Relaxed structures from a DFT study of In on Hf's site near the interface of amorphous HfO2 on amorphous InGaZnO4

They can include metastable forms and reference structures, such as a clean host or a free molecule. Learned potentials proposed many of the starting structures, and made any amorphous part.

A periodic cell (Ga40Hf79In41O320Zn40, charge +1), relaxed in HSE06:
520
Lattice="11 11 0 -11 11 0 0 0 26.3517" pbc="T T T"
O -3.051 12.052 0.035
O -4.921 8.393 0.084
O 6.032 8.412 0.127
O 7.841 12.055 0.078
In -9.271 9.3 0.236
In 1.7 9.317 0.249
O 4.338 5.745 0.425
O 4.381 16.707 0.421
O -5.81 11.082 0.483
O 5.18 11.083 0.47
Ga 0.866 4.328 0.73
O -7.551 8.266 0.653
O 3.42 8.291 0.666
Ga 0.844 15.302 0.709
In -1.505 2.155 0.887
O -0.619 5.608 0.873
In -1.373 13.047 0.941
O -0.623 16.565 0.853
Zn -5.79 13.021 1.018
Zn 5.25 13.014 1.018
O 0.166 7.98 1.124
O 0.222 18.934 1.115
O -3.313 9.769 1.481
O 7.66 9.78 1.528
Zn -4.017 7.495 1.595
Zn 6.97 7.457 1.574
O -3.811 5.422 1.692
O -3.817 16.386 1.673
In -6.164 9.553 1.809
In 4.846 9.563 1.815
O -10.253 10.268 1.844
In -1.295 20.525 1.848
In -1.295 9.514 1.909
O 0.746 10.294 1.874
In -9.129 12.022 1.925
In 1.912 12.027 1.92
O 0.82 2.866 2.025
O 1.836 5.392 1.967
Zn -3.735 11.576 2.027
O 0.731 13.795 1.969
O 1.844 16.333 1.968
Zn 7.282 11.588 2.101
Ga -1.995 5.514 2.226
In 3.627 6.612 2.201
O -7.363 13.125 2.212
O 3.656 13.157 2.21
Ga -2 16.48 2.206
In 3.644 17.592 2.18
O -2.214 18.423 2.274
O -2.228 7.445 2.352
O -4.392 13.386 2.386
O 6.611 13.417 2.407
Ga 0.642 6.777 2.464
Ga 0.666 17.74 2.461
O -1.76 3.67 2.63
O -1.761 14.638 2.636
O -1.743 11.825 2.675
O 9.26 11.881 2.654
O -5.644 7.74 2.77
O 5.358 7.742 2.764
O -7.798 10.42 2.82
O 3.22 10.453 2.829
Zn 2.914 3.756 2.886
Zn 2.973 14.786 2.909
Zn -4.808 15.193 2.915
Zn 6.204 15.218 2.926
O 1.975 7.836 3.113
O 1.999 18.798 3.108
O 4.486 4.875 3.435
O -5.132 10.815 3.385
O 5.859 10.837 3.41
O 4.514 15.907 3.475
O -0.535 5.932 3.637
Ga -9.37 9.59 3.557
Ga 1.648 9.625 3.575
O -0.535 16.906 3.61
Zn -6.748 11.906 3.695
Zn 4.26 11.942 3.724
In 0.1 3.858 3.798
Zn -2.858 13.432 3.837
In 0.107 14.828 3.782
Zn 8.166 13.475 3.88
O -0.694 20.279 3.904
O -0.706 9.277 3.964
O -9.791 11.603 4.075
O 1.221 11.617 4.104
O -3.335 16.997 4.507
In -1.88 18.591 4.491
O 1.987 4.038 4.587
O -3.333 5.976 4.581
In -1.885 7.58 4.565
In -0.801 11.359 4.615
In 10.184 11.362 4.574
O 1.995 15.018 4.579
In -5.204 7.169 4.737
In 5.813 7.212 4.727
Ga -4.156 10.37 4.849
O 3.708 6.874 4.917
Ga 6.846 10.389 4.868
O -3.721 8.638 4.993
O 7.303 8.66 4.976
O -4.229 14.296 5.018
O 3.692 17.848 4.96
O 6.79 14.278 5.087
O -0.822 2.659 5.188
O -2.824 11.671 5.236
O 8.18 11.681 5.245
O -0.781 13.632 5.194
O -8.949 9.428 5.411
O 2.084 9.461 5.419
O -7.249 12.685 5.376
O 3.756 12.718 5.409
In 3.658 4.869 5.482
In 3.623 15.854 5.56
Ga -3.736 15.835 5.875
Ga -3.746 4.818 5.954
Zn -5.566 13.165 6.042
Ga -7.995 8.036 6.129
Ga 3.026 8.053 6.104
In -8.985 11.622 6.05
In 2.029 11.63 6.084
Zn 5.438 13.173 6.112
O -5.37 5.627 6.33
O 5.655 5.655 6.295
O -5.016 11.095 6.326
O 5.983 11.11 6.344
O -1.076 18.492 6.433
O -1.102 7.492 6.53
O -0.031 10.73 6.512
O -0.044 21.741 6.466
O -6.259 8.503 6.73
O 4.763 8.515 6.707
Zn 0.38 19.79 6.737
Zn 0.382 8.784 6.777
Ga -0.377 3.061 6.933
Ga -0.358 14.056 6.937
Ga -3.27 11.989 7.084
Ga 7.737 11.993 7.102
O 1.829 7.441 7.334
O 0.044 4.771 7.448
O 0.075 15.765 7.435
O -2.666 15.913 7.376
O 1.817 18.434 7.371
O 1.005 1.933 7.533
O 3.317 4.505 7.488
O -2.696 4.901 7.479
Ga -6.14 10.175 7.467
Ga 4.877 10.173 7.487
O 1.002 12.925 7.591
O 3.291 15.523 7.58
Ga -1.229 17.099 7.572
Ga -1.267 6.096 7.675
Zn -5.457 7 7.729
Zn 5.603 7.028 7.704
O -7.882 10.742 7.677
O 3.131 10.729 7.701
O -4.535 13.269 7.69
O -1.803 2.186 7.789
O -1.807 13.179 7.756
O 6.483 13.252 7.762
Zn 1.75 5.61 7.972
O 8.444 10.586 8.049
O -2.558 10.622 8.089
Zn 1.743 16.628 8.097
In -0.609 11.39 8.432
In 10.384 11.371 8.393
O -3.827 7.336 8.698
O 7.188 7.337 8.724
O 0.575 20.523 8.8
O 0.579 9.518 8.86
In -3.185 14.484 8.902
In -3.172 3.456 9.007
O -5.279 10.461 9.038
Zn 2.052 2.264 9.074
Ga 4.287 4.583 9.111
O 5.738 10.421 9.062
Zn 2.044 13.304 9.135
O 4.498 6.477 9.196
Ga -8.659 10.019 9.222
Ga 2.348 10.038 9.248
In -3.468 9.241 9.285
In 7.555 9.248 9.317
Ga 4.221 15.563 9.265
O 4.508 17.46 9.27
O -0.778 17.683 9.321
O -0.784 6.627 9.443
Zn -5.507 12.445 9.433
Zn 5.543 12.406 9.501
O 3.949 13.719 9.55
O -7.067 13.784 9.559
O -4.889 15.528 9.917
O 2.338 5.488 9.97
O -7.387 8.937 9.962
O 3.591 8.939 10.014
O 6.115 15.523 10.039
Ga -0.123 19.338 10.046
Ga -0.134 8.328 10.101
O 2.376 16.461 10.107
O -8.867 11.506 10.224
O 2.131 11.513 10.259
O 10.12 11.836 10.347
O -3.833 13.005 10.273
O -0.91 11.947 10.383
O 7.201 12.979 10.374
In 6.289 6.635 10.55
In -4.686 6.651 10.542
Ga 3.126 7.173 10.478
Ga 3.138 18.189 10.539
O -1.747 9.061 10.614
O -2.007 14.997 10.591
O -1.736 20.009 10.624
O 1.34 2.814 10.816
O -2.078 3.984 10.815
Ga -1.421 16.73 10.782
Ga -1.409 5.684 10.939
O 1.357 13.804 10.92
O 1.352 7.877 11.114
O -4.57 8.84 11.083
O 6.452 8.786 11.114
Ga -6.135 9.922 11.059
Ga 4.894 9.855 11.11
O 1.369 18.966 11.065
In -2.673 11.729 11.349
O 4.987 11.677 11.298
O -6.012 11.753 11.266
Ga 1.608 4.508 11.351
Zn -10.344 11.624 11.548
Zn 0.644 11.665 11.542
In 8.471 11.824 11.492
In -7.676 12.937 11.523
In 3.376 12.9 11.546
Ga 1.683 15.459 11.606
O -2.877 17.44 11.635
O -2.865 6.53 11.654
Zn -4.251 14.385 11.674
Zn 6.856 14.473 11.746
O 4.445 6.699 11.794
O -6.471 6.793 11.879
O -0.028 16.253 11.888
O 0.019 5.167 12.065
O 3.476 14.974 12.126
O 3.104 3.986 12.385
In -1.144 14.293 12.45
In -2.435 8.524 12.568
O 0.304 10.001 12.559
In -2.406 19.52 12.57
O 0.228 21.003 12.628
O -6.862 9.479 12.72
O 4.24 9.421 12.806
In -1.191 3.369 12.859
Ga 4.307 5.249 12.873
O -3.059 13.232 12.872
Ga 4.421 16.281 12.889
Ga 1.009 19.392 12.948
Ga 1.024 8.358 12.977
O -2.928 10.583 12.998
O 7.922 13.268 13.014
O -0.267 1.573 13.082
O 8.07 10.594 13.083
O -4.971 15.527 13.07
O -8.374 11.993 13.19
O -0.194 12.64 13.181
O 6.14 15.602 13.224
O 2.665 12.099 13.32
O -0.64 18.522 13.338
O -0.655 7.574 13.423
Zn -5.562 8.343 13.412
O 1.975 17.81 13.45
O 1.936 6.715 13.553
Zn 5.594 8.402 13.568
O 1.187 15.003 13.572
Zn -3.449 5.983 13.745
Zn -3.307 16.819 13.651
O 7.254 7.684 13.852
O -3.852 7.812 13.858
Zn -0.692 10.796 13.938
O -1.617 15.658 13.966
O -1.849 4.96 14.073
Zn -7.762 10.379 14.133
Zn 3.284 10.407 14.116
Zn 10.332 10.858 14.058
Hf 0.202 16.793 14.111
Hf 0.187 5.844 14.319
In 1.532 2.134 14.395
O 0.439 3.849 14.355
Hf 1.462 13.224 14.446
Hf -3.561 12.024 14.597
O 4.25 5.623 14.698
O 1.884 8.932 14.721
Hf 7.482 12.007 14.702
O 4.17 16.583 14.709
O 1.782 19.962 14.793
O -5.307 13.301 15.047
O 5.724 13.318 15.148
Hf 3.032 7.23 15.267
O -6.334 8.299 15.28
Hf 2.945 18.235 15.259
O 4.748 8.302 15.375
O -2.01 10.95 15.362
Hf -5.402 15.271 15.385
Hf 5.531 15.291 15.441
O 9.022 11.011 15.511
O 0.682 11.403 15.492
O -10.348 11.559 15.617
O -3.699 16.174 15.567
O -2.372 2.48 15.69
O -4.917 10.898 15.71
O -2.53 13.408 15.677
O 6.116 10.879 15.771
O 2.918 13.716 15.842
O -7.989 13.802 15.813
O 1.619 16.745 15.804
O -3.873 5.367 15.882
O 0.146 13.849 15.931
O -0.825 17.075 15.894
O 1.711 5.773 15.971
O 3.341 10.828 16.039
O -7.688 10.851 16.038
Hf -1.848 15.34 16.149
Hf -1.953 4.443 16.175
O -0.724 6.052 16.175
Hf -0.987 12.234 16.544
Hf -6.441 12.313 16.498
Hf 4.541 12.323 16.56
Hf -5.151 9.078 16.716
Hf -9.7 9.823 16.74
Hf 1.384 9.869 16.658
Hf -0.944 1.317 16.758
O -3.41 8.255 16.807
Hf 5.874 9.094 16.843
O 7.529 8.055 16.942
O -0.245 3.521 17.132
O 2.486 7.985 17.13
O -0.116 8.411 17.081
O 2.41 18.905 17.148
O -0.173 19.305 17.137
O -5.649 15.282 17.331
Hf 1.929 3.469 17.405
O 5.247 15.213 17.364
Hf 0.591 17.449 17.426
Hf 1.753 14.382 17.488
Hf 0.774 6.678 17.566
O -0.126 15.4 17.62
O -5.853 7.405 17.848
O 10.381 10.596 17.843
O -0.558 10.693 17.825
O 1.067 1.569 17.901
O 5.109 7.452 17.945
O -2.718 15.716 17.908
O -2.676 4.538 17.992
Hf -4.31 6.042 18.108
Hf -1.942 8.831 18.056
O -5.173 12.483 18.053
O 5.837 12.474 18.092
Hf -1.957 19.779 18.129
O -1.693 13.094 18.247
Hf -4.259 17.161 18.214
O -7.565 13.314 18.286
O 3.424 13.253 18.272
O -8.692 10.219 18.375
O 2.241 10.318 18.354
O -1.785 1.842 18.484
O 2.103 5.131 18.54
O -5.86 9.907 18.504
O 2.086 16.173 18.546
O 5.057 9.952 18.554
O 7.872 10.336 18.648
O -3.009 10.456 18.596
O 0.981 13.037 18.687
O -2.874 7.147 19.038
Hf -7.432 8.504 18.992
Hf 3.538 8.539 19.029
O 0.981 2.434 19.068
O -0.364 5.843 19.119
Hf -5.778 14.228 19.17
Hf 5.176 14.195 19.205
O -2.893 18.237 19.241
Hf -1.106 3.667 19.258
Hf -1.179 14.873 19.271
O -0.428 17.164 19.319
O 1.596 7.679 19.544
Hf -1.369 11.56 19.592
O -5.187 5.245 19.671
Hf -8.399 11.81 19.725
Hf 2.496 11.863 19.702
O -5.199 16.303 19.712
O 1.672 18.793 19.698
Hf -4.682 11.24 19.754
Hf 6.273 11.26 19.805
Hf 9.604 11.302 19.775
O -1.014 8.677 19.912
O -1.024 20.005 19.986
O -4.166 13.512 20.183
O 6.787 13.497 20.239
Hf 1.38 5.685 20.408
O -6.442 12.25 20.368
O 4.495 12.275 20.399
Hf 1.374 16.798 20.372
O -2.308 4.703 20.478
O -2.426 15.828 20.481
O -6.735 7.575 20.635
O -7.957 9.933 20.621
O 2.917 9.898 20.612
O 0.424 11.132 20.564
O -10.436 11.172 20.569
Hf -1.758 6.658 20.742
O 4.198 7.584 20.662
O -1.351 13.299 20.722
O 0.382 15.092 20.74
O -1.289 2.159 20.827
O 0.42 4.011 20.809
O -6.842 14.81 20.803
O 4.089 14.833 20.799
O -2.863 11.174 20.934
Hf -1.753 17.7 20.926
Hf 0.723 9.093 21.003
O 8.029 11.177 21.011
Hf 0.815 20.119 21.042
O -4.979 9.885 21.411
O -8.687 12.937 21.444
O 2.197 12.993 21.415
O 5.934 9.891 21.471
Hf 4.671 5.707 21.613
O 0.139 6.915 21.646
Hf 4.642 16.707 21.589
Hf -3.406 14.542 21.741
O 0.156 18.061 21.749
Hf -3.423 3.554 21.764
O -3.041 7.752 21.812
Hf 0.407 2.198 21.905
Hf 0.317 13.298 21.9
O -3.086 18.817 21.908
O 2.544 5.89 21.993
O 2.528 16.942 21.988
O -4.517 5.193 22.238
Hf -6.791 9.211 22.261
Hf 4.13 9.201 22.258
Hf -3.069 9.717 22.341
Hf 4.095 13.329 22.332
O -4.489 16.184 22.286
Hf -6.845 13.322 22.351
O -0.884 9.494 22.514
Hf 7.838 9.759 22.458
O 2.011 8.635 22.552
O 2.098 19.692 22.597
O -0.961 20.589 22.563
O -2.116 5.484 22.837
O 3.983 11.209 22.842
O -2.059 16.568 22.825
O -6.893 11.209 22.852
O -4.779 13.43 22.889
O 6.133 13.443 22.899
O -5.915 7.367 23.073
O 5.065 7.362 23.077
O 4.157 4.264 23.225
O -2.173 13.825 23.204
O 4.121 15.283 23.216
O -2.315 2.831 23.306
Hf 1.512 6.922 23.439
O 0.562 11.831 23.43
O 0.614 0.78 23.473
Hf -3.743 6.673 23.522
O 0.447 14.421 23.542
Hf 1.536 17.969 23.46
O 0.39 3.346 23.557
Hf -3.766 17.688 23.573
O -2.465 11.065 23.963
O -3.736 8.733 24.054
O 7.205 8.727 24.15
O 8.481 11.066 24.069
Hf -0.581 10.375 24.343
O -7.736 13.082 24.305
O 3.249 13.1 24.308
Hf -1.31 15.418 24.34
Hf -1.331 4.376 24.356
Hf 10.383 10.401 24.385
O 3.927 9.247 24.481
O -7.011 9.254 24.497
Hf -3.594 12.935 24.525
O 0.065 6 24.555
O -4.852 11.306 24.596
O 6.098 11.286 24.562
Hf 7.259 12.993 24.594
O 0.095 17.018 24.581
O 2.931 6.348 24.688
O 2.956 17.342 24.701
O -5.101 5.826 24.867
O 0.629 8.602 24.883
Hf -6.855 11.226 24.884
Hf 4.107 11.217 24.867
O -5.125 16.852 24.903
O 0.613 19.621 24.886
Hf 1.196 2.032 25.028
Hf 1.195 13.035 24.993
Hf 3.977 4.356 25.192
O -2.502 6.336 25.22
Hf 3.973 15.342 25.177
O -2.489 17.342 25.219
Hf -6.401 7.408 25.302
Hf 4.566 7.422 25.324
O -2.841 14.634 25.46
O -2.781 3.59 25.635
O 5.541 14.067 25.747
Hf -0.847 7.256 25.842
O -1.695 9.209 25.83
Hf -3.692 9.986 25.752
Hf 7.266 10.021 25.805
O -5.497 14.105 25.8
O -0.224 0.788 25.93
O -0.178 11.726 25.899
O -0.307 14.274 25.927
Hf -0.842 18.259 25.861
O -1.699 20.22 25.906
O -0.269 3.313 25.965
O 2.238 3.679 26.002
O 2.223 14.679 25.992
O -8.622 11.353 26.119
O 2.38 11.367 26.124
Zn -4.17 4.818 26.248
Zn -4.214 15.75 26.246
